Computed values

formula  symmetry  case  theory  remark  result
the reaction Ni(iPr-amd)2(g) + 3/4 [AlH(CH3)2]2(g) → NiAl(s) + 1/2 Al(CH3)3(g) + 2 CH3CH(CH3)NC(CH3)NC(CH3)CH3(g) + H2(g) + 3/2 CH4(g)  -  iPr-amd: N,N'-diisopropylacetamidinate  ωB97M-V with measured sublimation enthalpies and rev-vdW-DF2's formation energy of the solid  this method missed its lab check  reaction enthalpy ΔH at T = 298 K -1.08 eV
iridium incorporated at one Si lattice site 1.5 Å beneath the IrSi(011) surface (Si-terminated)  -  lattice constants ordered b < a < c  BEEF-vdW on rescaled rev-vdW-DF2 geometries  the same calculation in rev-vdW-DF2 missed its lab check on pure metals; a whole plane shifted sideways, so it may depend on the slab's size  formation energy of substitutional Ir on the Si site (referenced to the elemental solids) 2.66 eV
titanium nitride  Fm-3m, #225  ordered alloy with chromium at a site fraction x = 1/8 on the titanium sublattice, neutral Ti7CrN8 cell of symmetry Fm-3m, in tension along [100], other stresses relaxed  DFT-PBEsol  -  true stress at 1% tensile strain 5.58 GPa; true stress at 2.5% tensile strain 12.9 GPa; true stress at 5% tensile strain 22.1 GPa; true stress at 7.5% tensile strain 27.9 GPa; true stress at 8.8% tensile strain 29.1 GPa; true stress at 10% tensile strain 29.5 GPa
bare monoclinic HfO2(-111)  -  ordered monolayer of the sulfonic acid C4H10O3S (R-SO3H → RSO3* + H*, R = butyl, H* on a surface anion), 2.29 molecules per nm², 1 per cell  rev-vdW-DF2  this kind of calculation missed its lab check  z$_{max}$(molecules) − z$_{max}$(uncoated surface), excluding H atoms 3.4 Å
gaseous SnCl4(NCMe)  -  name: (acetonitrile)tetrachlorotin  binary-encounter-Bethe (BEB) theory on G0W0 levels//ωB97X-D3(BJ)  not checked against measurements  total electron-impact ionization cross section at 100 eV 22.7 Å²; total electron-impact ionization cross section at 200 eV 17.5 Å²; total electron-impact ionization cross section at 500 eV 10.0 Å²; total electron-impact ionization cross section at 1000 eV 6.02 Å²
4H-silicon carbide  P6$_{3}$mc, #186  antisite C on the Si sublattice next to a vanadium atom occupying a Si lattice site, 4H polytype, charge +1, Cs symmetry, local vibrational mode: the 3rd highest of 6 found about its light atoms, in a phonon gap  DFT-r2SCAN  the defect has a further local mode, which wasn't calculated  normalised kinetic energy distribution (KED) weight of the C atom contributing less to the mode out of 2 nearby 0.03
Al(Me-AMD)I2 adsorbed on Al/Sc-terminated Al$_{3}$Sc(111)  -  Me-amd: N,N'-dimethylacetamidinate  detailed balance with unit sticking on rev-vdW-DF2  this method missed its lab check on binding energies; an adsorbate has partly split; some starts fell apart, so it may be short-lived  lg(k$_{des}$/s⁻¹) at T = 200 °C -2.2; lg(k$_{des}$/s⁻¹) at T = 300 °C 1.5
the first transition state in the aqueous cleavage of the Si-O bond of Si(OH)3-OSi(OH)2F (a cluster model of SiO2) by HF with H3O⁺  -  3 further explicit waters, etchant at 1 mol/L, its parts already together, associative path; at this point: Si-F forms and 2 H transfers  ωB97M-V/SMD//B3LYP-D4  -  WBI(Si–O_leaving) 0.67; central Si atomic charge (IAO) 1.94 e; IAO charge q(O) of the leaving atom -1.02 e; WBI(Si–F, forming) 0.22
gaseous SiCl2(NH3)  -  name: amminedichlorosilicon  binary-encounter-Bethe (BEB) theory on G0W0 levels//ωB97X-D3(BJ)  this method missed its lab check  peak value of the total electron ionisation cross-section Q$_{ion}$ 14.2 Å²
vacancy of Pd in free-standing monolayer PdS2 (pentagonal)  -  -  rev-vdW-DF2  such values missed their lab check  ε(1+/0) − E$_{v}$ -0.39 eV
AlN(10-10) with one NH$_{2}$ adsorbed at each top-layer Al site and one H at each top-layer N site  -  Mo atom (bonded to 2 O and 2 Cl, and to 2 N of the surface) of intact adsorbed MoO2Cl2, at a coverage of 1.08/nm²  r2SCAN on r2SCAN+rVV10 geometries  less sure, as electrons probably drifted into a level that the hole pulls down  Bader charge of Mo with the core hole (hole charge included) 2.19 e; Bader electron gain ΔN of the adsorbate in response to core ionization (overestimates the transferred charge) 0.45
ScAl  Pm-3m, #221  vacancy-mediated migration of Li, on the Sc sublattice, in a pair with one Sc vacancy  DFT-r2SCAN  -  Bader charge on Li at the saddle point 0.85 e; Li magnetic moment at the saddle point 0 μ_B; defect relaxation volume in the saddle-point configuration -6.5 Å3; nearest lithium-aluminum distance at the transition state 2.76 Å; nearest lithium-scandium distance at the transition state 3.16 Å
reaction Ru(cod)(CO)3* → Ru(cod)(CO)2* + CO* on Ru(0001) precovered with 7.5 O per nm²  -  1.59 nm² cell, cod: 1,5-cyclooctadiene  RPBE//rev-vdW-DF2  the barrier may be far too high, as the path may not begin at the reactant's lowest pose  apparent activation energy relative to the gas-phase reactant 0.24 eV
bare α-Al2O3(0001)  -  one impact of a neutral 25 eV Ar atom, incident along the normal, on a line that passes 0.74 Å from O 0.1 Å below the top and 1.36 Å from Al at the top, slab at 0 K, at the moment of the greatest force on the projectile  DFT-r2SCAN  not checked against measurements; one trajectory, not a mean  E$_{pot}$ − E$_{pot}$(slab at rest, projectile at ∞) 11.01 eV
pristine Si(001)(2×1)  -  band of the O-H stretch of OH bonded to Si (one mode per cell) at the reacting site after the step H2O(g) → OH* + H* (at the two atoms of one dimer (bare Si and bare Ge)), supercell cross-section 2.4 nm²  DFT-PBEsol  the product may have lower forms  vibrational frequency in the harmonic approximation 3683 1/cm
a-In-Ga-O (cation ratio In:Ga = 2:1)  -  O atom (bonded to 2 In and 1 Ga; 3.48 Å from the defect) at interstitial H (charge +1; as a hydroxyl; nearest metals In at 2.6 Å, In at 2.8 Å, In at 2.8 Å, Ga at 3.3 Å and In at 3.6 Å)  LAK on r2SCAN geometries  such values missed their lab check; a learned potential made the glass  ¹⁷O quadrupolar coupling constant C_Q 4.63 MHz